{"formula": "tetragonal (P42/nmc) Hf0.5Zr0.5O2 co-doped with La on 12.5% and Ge on 6.25% of the cation sites, with compensating vacancies on 3.12% of the O sites", "case": "zero pressure, one Hf13Zr13La4Ge2O62 SQS", "xc": "LDA", "remark": "the same calculation in r2SCAN+rVV10 missed its lab check; the tetragonal cell is distorted, and is tetragonal only on average; linear only in small fields", "direction-averaged clamped-strain static permittivity": 38.6, "lowest principal static κ at fixed strain": 26.0, "intermediate principal component of the static permittivity tensor (clamped)": 28.0, "largest principal static dielectric constant at fixed strain": 61.9}
{"formula": "rutile TiO2", "case": "(001)-oriented film with 50% of the coherent strain on RhO2, P42/mnm symmetry, axes of the ideal rutile cell, a ≤ b, monodomain at 0 K and fixed strain", "xc": "PBEsol", "remark": "the same calculation in r2SCAN+rVV10 missed its lab check; functionals disagree over twofold along one direction; undoped rutile TiO2 comes out much too soft", "orientationally averaged static dielectric constant": 355, "static k value in the film thickness direction": 570, "static relative permittivity along the a axis": 250, "static permittivity in the b direction": 250, "εc(0)": 570}
{"formula": "P42/nmc tetragonal modification of HfO2", "case": "lattice-matched to the polar phase's (001) plane under -2% biaxial strain, in its own preferred orientation by energy", "xc": "r2SCAN+rVV10", "remark": "this method missed its lab check; functionals disagree widely", "direction-averaged clamped-strain static permittivity": 74.1, "static εr normal to the film (constant strain, C4 axis along the film normal)": 16.5, "lowest principal static κ at fixed strain": 16.5, "intermediate principal component of the static permittivity tensor (clamped)": 82.2, "largest principal static dielectric constant at fixed strain": 123.6}
{"formula": "rutile cell of 8 TiO2 formula units with 2 Ti replaced with Y and 2 H inserted interstitially", "case": "lowest arrangement found, stress-free, space group Ima2, the ideal rutile cell's axes a ≤ b, single domain at 0 K and fixed strain", "xc": "LDA", "remark": "the same calculation in r2SCAN+rVV10 missed its lab check; undoped rutile TiO2 comes out much too soft", "orientationally averaged static dielectric constant": 43.7, "static relative permittivity along the a axis": 38.9, "static permittivity in the b direction": 38.9, "εc(0)": 53.2}
{"formula": "W-doped monoclinic Hf0.5Zr0.5O2 (P21/c) with 6.25% of cation sites doped and charge-compensating cation vacancies on 3.12% of cation sites", "case": "zero pressure, one Zr15Hf14W2O64 SQS", "xc": "r2SCAN", "direction-averaged clamped-strain static permittivity": 20.1, "lowest principal static κ at fixed strain": 16.3, "intermediate principal component of the static permittivity tensor (clamped)": 21.3, "largest principal static dielectric constant at fixed strain": 22.6}
{"formula": "Y+Nb co-substituted HfO2 with the tetragonal P42/nmc structure (cation-site fractions: 12.5% Y, 12.5% Nb)", "case": "zero pressure, one Hf24Y4Nb4O64 SQS", "xc": "PBEsol", "remark": "the same calculation in r2SCAN+rVV10 missed its lab check; the tetragonal cell is distorted, and is tetragonal only on average", "direction-averaged clamped-strain static permittivity": 40.1, "lowest principal static κ at fixed strain": 23.6, "intermediate principal component of the static permittivity tensor (clamped)": 43.5, "largest principal static dielectric constant at fixed strain": 53.2}
{"formula": "ZrO2:Mg (6.25 cat%) in the monoclinic P21/c phase with compensating V_O on 3.12% of sites", "case": "coherent with the (001) plane of the polar phase at -2% biaxial strain, in its own most stable orientation, one SQS supercell (Zr30Mg2O62)", "xc": "PBEsol", "remark": "not checked against measurements", "direction-averaged clamped-strain static permittivity": 18.7, "static permittivity normal to the film at fixed strain, with its long axis along the film's normal and its twofold axis in the film's plane": 16.5, "mean high-frequency relative permittivity": 5.15, "lowest principal static κ at fixed strain": 16.4, "intermediate principal component of the static permittivity tensor (clamped)": 19.6, "largest principal static dielectric constant at fixed strain": 20.1}
{"formula": "Hf0.5Zr0.5O2 in the polar orthorhombic Pca2_1 structure with Y replacing 6.25% and Ge replacing 3.12% of the cations, charge-balanced by vacancies on 1.56% of the O sites", "case": "zero pressure, one Zr15Hf14Y2GeO63 SQS", "xc": "HSE06", "direction-averaged clamped-strain static permittivity": 23.6, "ε11^S (static, a = long axis)": 20.0, "constant-strain static dielectric constant, b-axis component": 24.5, "clamped static relative permittivity along the polar axis c": 26.2}
{"formula": "perovskite-type BaTiO3 incorporating 2 H in the interstices and 1 vacancy on the Ba sublattice per 8 formula units", "case": "0 K clamped monodomain response, lowest-energy atomic arrangement found, zero-stress geometry in P1, axes apc ≤ bpc ≤ cpc", "xc": "r2SCAN+rVV10 with PBEsol's Born charges and ε∞", "remark": "this method missed its lab check; the cell is polar, so this may be a frozen ferroelectric's response", "orientationally averaged static dielectric constant": 54.5, "static relative permittivity along the a axis": 106, "static permittivity in the b direction": 29.6, "εc(0)": 27.4}
{"formula": "tetragonal (P42/nmc) HfO2 with Ba on 9.38% of the cation sites and compensating vacancies on 4.69% of the O sites", "case": "stress-free, one quasi-random Hf29Ba3O61 cell", "xc": "r2SCAN+rVV10", "remark": "this method missed its lab check; the tetragonal cell is distorted, and is tetragonal only on average", "direction-averaged clamped-strain static permittivity": 29.5, "lowest principal static κ at fixed strain": 23.7, "intermediate principal component of the static permittivity tensor (clamped)": 28.5, "largest principal static dielectric constant at fixed strain": 36.4}
{"formula": "polar orthorhombic (Pca21) Hf0.5Zr0.5O2 with Ge on 6.25% of the cation sites", "case": "(111) film at 0% biaxial strain, one quasi-random Hf15Zr15Ge2O64 cell", "xc": "LDA", "remark": "not checked against measurements", "direction-averaged clamped-strain static permittivity": 23.4, "film k value (static, out-of-plane, fixed strain)": 24.1, "mean high-frequency relative permittivity": 5.29, "ε11^S (static, a = long axis)": 19.6, "constant-strain static dielectric constant, b-axis component": 25.6, "clamped static relative permittivity along the polar axis c": 25.1}
{"formula": "t-phase Hf0.5Zr0.5O2 (P42/nmc) with 3.12% Ba (cation-site basis) and 1.56% compensating O vacancies (O-site basis)", "case": "zero pressure, one Zr16Hf15BaO63 SQS", "xc": "r2SCAN+rVV10", "remark": "this method missed its lab check; the tetragonal cell is distorted, and is tetragonal only on average", "direction-averaged clamped-strain static permittivity": 31.7, "lowest principal static κ at fixed strain": 25.6, "intermediate principal component of the static permittivity tensor (clamped)": 31.9, "largest principal static dielectric constant at fixed strain": 37.6}
{"formula": "P42/nmc tetragonal modification of ZrO2", "case": "lattice-matched to the polar phase's (101) plane under -3% biaxial strain, in its own preferred orientation by energy", "xc": "r2SCAN", "remark": "the same calculation in r2SCAN+rVV10 missed its lab check", "direction-averaged clamped-strain static permittivity": 36.6, "strain-clamped static relative permittivity normal to the film, c axis at about 45° to the normal": 39.4, "lowest principal static κ at fixed strain": 17.2, "intermediate principal component of the static permittivity tensor (clamped)": 38.4, "largest principal static dielectric constant at fixed strain": 54.1}
{"formula": "Hf0.5Zr0.5O2 (polar orthorhombic Pca2₁) doped with Sc on 6.25% of the cation sublattice and charge-balanced by vacancies on 1.56% of O sites", "case": "(111) film, biaxial strain ε = +3%, one quasi-random cation arrangement in a Hf15Zr15Sc2O63 cell", "xc": "PBEsol", "remark": "not checked against measurements", "direction-averaged clamped-strain static permittivity": 31.6, "film k value (static, out-of-plane, fixed strain)": 30.2, "mean high-frequency relative permittivity": 5.25, "ε11^S (static, a = long axis)": 22.9, "constant-strain static dielectric constant, b-axis component": 32.8, "clamped static relative permittivity along the polar axis c": 39.0}
{"formula": "anatase TiO2:Sc,F (1 Sc replacing Ti, 1 F replacing O, 16-formula-unit cell)", "case": "lowest arrangement found, stress-free, space group Pmm2, the ideal anatase cell's axes a ≤ b, single domain at 0 K and fixed strain", "xc": "PBEsol", "remark": "the same calculation in r2SCAN+rVV10 missed its lab check", "orientationally averaged static dielectric constant": 53.6, "static relative permittivity along the a axis": 57.2, "static permittivity in the b direction": 76.6, "εc(0)": 27.1}
{"formula": "HfO2 (polar orthorhombic Pca2₁) doped with Sm on 6.25% of the cation sublattice and charge-balanced by vacancies on 1.56% of O sites", "case": "zero pressure, one Hf30Sm2O63 SQS", "xc": "PBEsol", "direction-averaged clamped-strain static permittivity": 22.7, "ε11^S (static, a = long axis)": 20.1, "constant-strain static dielectric constant, b-axis component": 24.5, "clamped static relative permittivity along the polar axis c": 23.5}
{"formula": "ZrO2 in the polar orthorhombic Pca2_1 structure with Gd replacing 12.5% and Si replacing 6.25% of the cations, charge-balanced by vacancies on 3.12% of the O sites", "case": "zero pressure, one Zr26Gd4Si2O62 SQS", "xc": "LDA", "remark": "the polar phase is strongly distorted", "direction-averaged clamped-strain static permittivity": 29.4, "ε11^S (static, a = long axis)": 22.1, "constant-strain static dielectric constant, b-axis component": 27.7, "clamped static relative permittivity along the polar axis c": 38.5}
{"formula": "HfO2 (polar orthorhombic Pca2₁) doped with In on 6.25% of the cation sublattice and charge-balanced by vacancies on 1.56% of O sites", "case": "(111) film, biaxial strain ε = +2%, one quasi-random cation arrangement in a Hf30In2O63 cell", "xc": "PBEsol", "remark": "not checked against measurements", "direction-averaged clamped-strain static permittivity": 24.7, "film k value (static, out-of-plane, fixed strain)": 22.5, "mean high-frequency relative permittivity": 5.09, "ε11^S (static, a = long axis)": 21.0, "constant-strain static dielectric constant, b-axis component": 26.9, "clamped static relative permittivity along the polar axis c": 26.1}
{"formula": "perovskite SrTiO3 with 1 Sr replaced by La and 1 Ti by Al in a supercell of 4 formula units", "case": "0 K clamped monodomain response, lowest-energy atomic arrangement found, zero-stress geometry in P2, axes apc ≤ bpc ≤ cpc", "xc": "LDA", "remark": "the same calculation in r2SCAN+rVV10 missed its lab check; a very soft mode makes the permittivity uncertain along one axis; functionals disagree on whether it's polar; omits the quantum motion that keeps real SrTiO3 non-polar", "orientationally averaged static dielectric constant": 104, "static relative permittivity along the a axis": 78.5, "static permittivity in the b direction": 178, "εc(0)": 54.8}
{"formula": "tetragonal ZrO2:Si (P42/nmc, Si at 6.25% of cations)", "case": "coherent with the (111) plane of the polar phase at -1% biaxial strain, in its own most stable orientation, one SQS supercell (Zr30Si2O64)", "xc": "r2SCAN+rVV10", "remark": "this method missed its lab check; the tetragonal cell is distorted, and is tetragonal only on average; functionals disagree widely", "direction-averaged clamped-strain static permittivity": 65.1, "strain-clamped static relative permittivity normal to the film, c axis at about 55° to the normal": 81.4, "lowest principal static κ at fixed strain": 19.6, "intermediate principal component of the static permittivity tensor (clamped)": 45.0, "largest principal static dielectric constant at fixed strain": 130.6}
{"formula": "Pca2_1 ZrO2:Ce (12.5% of cation sites) with the dopants placed in successive adjacent cation planes perpendicular to the polar phase's c axis", "case": "Zr28Ce4O64 supercell, zero stress", "xc": "r2SCAN", "direction-averaged clamped-strain static permittivity": 29.5, "ε11^S (static, a = long axis)": 24.1, "constant-strain static dielectric constant, b-axis component": 30.3, "clamped static relative permittivity along the polar axis c": 34.1}
{"formula": "tetragonal ZrO2:Te (P42/nmc, Te at 3.12% of cations)", "case": "zero pressure, one Zr31TeO64 SQS", "xc": "r2SCAN", "remark": "the same calculation in r2SCAN+rVV10 missed its lab check", "direction-averaged clamped-strain static permittivity": 58.3, "lowest principal static κ at fixed strain": 18.8, "intermediate principal component of the static permittivity tensor (clamped)": 76.3, "largest principal static dielectric constant at fixed strain": 79.9}
{"formula": "Hf0.5Zr0.5O2:(In,Nb) in the polar Pca2₁ phase, on 12.5% and 12.5% of cation sites respectively", "case": "zero pressure, one Hf12Zr12In4Nb4O64 SQS", "xc": "PBEsol", "direction-averaged clamped-strain static permittivity": 26.1, "ε11^S (static, a = long axis)": 22.8, "constant-strain static dielectric constant, b-axis component": 28.6, "clamped static relative permittivity along the polar axis c": 27.0}
{"formula": "HfO2 (polar orthorhombic Pca2₁) doped with Sc on 6.25% of the cation sublattice and charge-balanced by vacancies on 1.56% of O sites", "case": "(111) film, biaxial strain ε = -2%, one quasi-random cation arrangement in a Hf30Sc2O63 cell", "xc": "LDA", "remark": "not checked against measurements", "direction-averaged clamped-strain static permittivity": 20.1, "film k value (static, out-of-plane, fixed strain)": 20.9, "mean high-frequency relative permittivity": 5.14, "ε11^S (static, a = long axis)": 17.9, "constant-strain static dielectric constant, b-axis component": 21.4, "clamped static relative permittivity along the polar axis c": 20.8}